PBEsol+SOC predicts that Sc2Co3Pt (R-3m, #166) has a near-Fermi-level density of states (DOS, window half-width ≈ 0.2 eV) of 0.847 states/eV per atom, a highest spin moment of any atom of 1.185 μ_B and a magnitude of the largest atomic orbital magnetic moment of 0.048 μ_B.
DFT (r2SCAN) predicts that Zn2CoNi (C2/m, #12) has a near-Fermi-level density of states (DOS, window half-width ≈ 0.2 eV) of 0.536 states/eV per atom, a mean Fermi speed of 4.152 10⁵ m/s, a spin polarization near E_F of -43.10 % and a highest spin moment of any atom of 1.741 μ_B.
HSEsol gives TiVGe (I4/mmm) (+0.5% uniaxial strain along [100]) a near-Fermi-level density of states (DOS, window half-width ≈ 0.2 eV) of 0.397 states/eV per atom, a total energy per atom referenced to zero strain of 0.017 meV per atom and a uniaxial stress (tension positive) of -0.079 GPa.
DFT (LDA) gives La2RhAu (R3m, #160) a near-Fermi-level density of states (DOS, window half-width ≈ 0.2 eV) of 0.582 states/eV per atom and a mean Fermi speed of 3.176 10⁵ m/s.
hybrid DFT (HSE06) predicts that Nb5Ag (Cmmm, #65) (constrained to the Nb5Cu lattice) has a near-Fermi-level density of states (DOS, window half-width ≈ 0.2 eV) of 0.713 states/eV per atom.
HISS+SOC predicts that NiAuIn (Imma, #74) (+3% [010] uniaxial strain) has a near-Fermi-level density of states (DOS, window half-width ≈ 0.2 eV) of 0.312 states/eV per atom, a total energy per atom referenced to zero strain of 3.668 meV per atom and a uniaxial stress (tension positive) of 2.321 GPa.
AM05 predicts that MgPd5 (Cmmm) (+2.4% biaxial strain in the (001) plane, other dimensions held) has a near-Fermi-level density of states (DOS, window half-width ≈ 0.2 eV) of 1.088 states/eV per atom, a total energy per atom referenced to zero strain of 17.87 meV per atom and an average in-plane stress (tensile positive) of 7.383 GPa.
DFT-PBEsol predicts that InGeSb2 (R-3m, #166) has a near-Fermi-level density of states (DOS, window half-width ≈ 0.2 eV) of 0.508 states/eV per atom and a mean Fermi speed of 9.951 10⁵ m/s.
mBEEF gives Mg3TaPd4 (P4/mmm) (on the lattice of Mg3HfPd4) a near-Fermi-level density of states (DOS, window half-width ≈ 0.2 eV) of 0.619 states/eV per atom.
hybrid DFT (HSE06) predicts that Nb2CuGe (P4/mmm, #123) has a near-Fermi-level density of states (DOS, window half-width ≈ 0.2 eV) of 0.325 states/eV per atom, a mean Fermi speed of 6.302 10⁵ m/s, a modulus of rigidity (Hill average) of 62.76 GPa, a Young's modulus (Voigt–Reuss–Hill average) of 168.3 GPa, an elastic stiffness c11 of 205.7 GPa and an elastic stiffness c12 of 174.9 GPa.
LDA+SOC predicts that V3Hg (Pm-3n, #223) has a near-Fermi-level density of states (DOS, window half-width ≈ 0.2 eV) of 1.762 states/eV per atom, a highest spin moment of any atom of 0.264 μ_B and a magnitude of the largest atomic orbital magnetic moment of 0.005 μ_B.
hybrid DFT (HSE06) gives ZrIrAl (P63/mmc) a near-Fermi-level density of states (DOS, window half-width ≈ 0.2 eV) of 0.379 states/eV per atom.
DFT (r2SCAN) gives MnCo2Al (Fm-3m) (+2.4% biaxial strain in the (111) plane) a near-Fermi-level density of states (DOS, window half-width ≈ 0.2 eV) of 0.673 states/eV per atom, a mean Fermi speed of 1.905 10⁵ m/s, a spin polarization near E_F of 10.30 %, a highest spin moment of any atom of 3.005 μ_B, a total energy per atom referenced to zero strain of 18.11 meV per atom and an average in-plane stress (tensile positive) of 9.963 GPa.
mBEEF predicts that MoMnFeAl (P4mm, #99) has a near-Fermi-level density of states (DOS, window half-width ≈ 0.2 eV) of 0.417 states/eV per atom and a mean Fermi speed of 2.705 10⁵ m/s.
optB88-vdW gives Pt3TeS3Se2 (P3m1, #156) a near-Fermi-level density of states (DOS, window half-width ≈ 0.2 eV) of 0.173 states/eV per atom.
N12-SX predicts that HfMoS3Te (P3m1, #156) has a near-Fermi-level density of states (DOS, window half-width ≈ 0.2 eV) of 0.329 states/eV per atom.
DFT (r2SCAN) predicts that CaRhAlSi2 (I-4m2, #119) has a near-Fermi-level density of states (DOS, window half-width ≈ 0.2 eV) of 0.282 states/eV per atom.
DFT-PBEsol predicts that MgTaAu2 (I4/mmm) has a near-Fermi-level density of states (DOS, window half-width ≈ 0.2 eV) of 0.547 states/eV per atom, a mean Fermi speed of 4.969 10⁵ m/s, a modulus of rigidity (Hill average) of 41.44 GPa, a Young's modulus (Voigt–Reuss–Hill average) of 114.3 GPa, an orientationally averaged unscreened plasma frequency of 4.932 eV and a product of resistivity and electron mean free path, averaged over directions of 11.42 10⁻¹⁶ Ω m².
r²SCAN+rVV10 gives Rh2Co3Ni (C2/m, #12) a near-Fermi-level density of states (DOS, window half-width ≈ 0.2 eV) of 0.866 states/eV per atom, a spin polarization near E_F of -58.71 % and a highest spin moment of any atom of 2.090 μ_B.
PBEsol+D3(BJ) predicts that Cu2In (Cmcm, #63) ((001)-plane biaxial strain: +1.5%) has a near-Fermi-level density of states (DOS, window half-width ≈ 0.2 eV) of 0.272 states/eV per atom, a total energy per atom referenced to zero strain of 2.474 meV per atom and an average in-plane stress (tensile positive) of 1.840 GPa.
r²SCAN+D3(BJ) predicts that BaCaN4 (C2, #5) ((001)-plane biaxial strain: -2%) has a near-Fermi-level density of states (DOS, window half-width ≈ 0.2 eV) of 0.457 states/eV per atom.
DFT (LDA) gives YPd5Sb (P4/mmm, #123) a near-Fermi-level density of states (DOS, window half-width ≈ 0.2 eV) of 0.223 states/eV per atom.
DFT-PBEsol predicts that Pt5Mg (P4/mmm, #123) has a near-Fermi-level density of states (DOS, window half-width ≈ 0.2 eV) of 1.226 states/eV per atom, a modulus of rigidity (Hill average) of 73.82 GPa, a Young's modulus (Voigt–Reuss–Hill average) of 199.7 GPa, an elastic stiffness c11 of 376.1 GPa, an elastic stiffness c12 of 121.0 GPa and an elastic stiffness c13 of 184.0 GPa.
AM05 gives VSi2 (Fddd, #70) a near-Fermi-level density of states (DOS, window half-width ≈ 0.2 eV) of 0.494 states/eV per atom.